Task: estimate the ωB97M-V/C-PCM//B3LYP-D4 result for the aqueous cleavage of the Si-Ge bond of Si(GeH3)(OH)2-GeH3 (a cluster model of SiGe) by HF2⁻ with NH4⁺ (3 further explicit waters, etchant at 1 mol/L, its parts already together, associative path) (remark: this method missed its lab check; the change with temperature is unreliable; ωB97M-V's barriers for Ge and SiGe are far above those from measured etch rates).
Answer: per-bond log10 TST rate (rate in s⁻¹) for 1 M preassociated etchant at T = 80 °C 4.0

Task: estimate the r2SCAN+rVV10 result for the reaction O-H* + O-SiH3* → (O)2SiH2* + H2 (later ligand exchange; following O-H* + SiH3(NiPr2) → O-SiH3* + HNiPr2; the grafted Si is bonded to one O of the surface) on amorphous InGaZnO4 with 6.9 OH/nm² (1.16 nm² cell) (remark: may be largely strain; one patch of a glass that a learned potential made).
Answer: length of the newly formed Si-O bond in the product 1.63 angstrom

Q: What does scalar-relativistic ωB97M-V give for a free pair of neutral germanium and bismuth atoms (lowest electronic state found, relative to the separate atoms) (remark: not checked against measurements)?
A: The E_int at R = 0.35 Å is 9170.2 eV, the E_int at R = 0.4 Å is 6338.7 eV, the E_int at R = 0.45 Å is 4485.4 eV, the E_int at R = 0.5 Å is 3202.2 eV, the E_int at R = 0.6 Å is 1708.3 eV and the E_int at R = 0.7 Å is 984.7 eV.

Q: What does scalar-relativistic r2SCAN give for a free pair of neutral nitrogen and molybdenum atoms (lowest electronic state found, head-on collision, by centre-of-mass energy) (remark: not checked against measurements)?
A: The r_min(E = 1000 eV) is 0.4194 angstrom and the r_min(E = 3000 eV) is 0.272 angstrom.

Task: estimate the r2SCAN+rVV10 result for a wurtzite Al0.67Sc0.33N(0001) capacitor with short-circuited Al(001) electrodes (8 cation planes thick, ordered alloy with zigzag chains of the rarer cation, fcc Al strained to fit the film, abrupt single-domain model) (remark: not checked against measurements; an electrode reconstructed).
Answer: fraction of the bulk out-of-plane polarization retained at the center of the film 103 %

Task: estimate the HSE06 result for near-interface Zn_Al in an a-Al2O3/a-InGaZn4O7 stack (5.2 Å into the amorphous Al2O3 from interface 1, at a site bonded to 4 O) (remark: one site in one model; a metastable level; this method missed its lab check; includes rebonding).
Answer: 1D configuration coordinate offset ΔQ, charge states +1/0 5.7 amu^½ Å

Q: What does PBE0-D3(BJ)//ωB97X-D3(BJ) give for gas-phase negative ion formation via e⁻ + CoOCl2 → CoOCl⁻ + Cl (remark: not checked against measurements)?
A: The thermochemical threshold at 0 K is -0.92 eV.

Task: estimate the rev-vdW-DF2 result for epitaxial Nb strained to the in-plane lattice of Zr(0001) (remark: the same calculation in r2SCAN+rVV10 missed its lab check on wetting).
Answer: energy per atom to add ML 1, referenced to strain-free bulk metal (negative if wetting) 0.78 eV, formation energy per atom of monolayer 2 relative to the unstrained bulk metal -0.05 eV, formation energy per atom of monolayer 3 relative to the unstrained bulk metal 0.27 eV, Δγ for the first monolayer, bulk-metal reference 1.41 J/m^2 and energy change per atom on swapping the first monolayer with the substrate's outermost layer -0.45 eV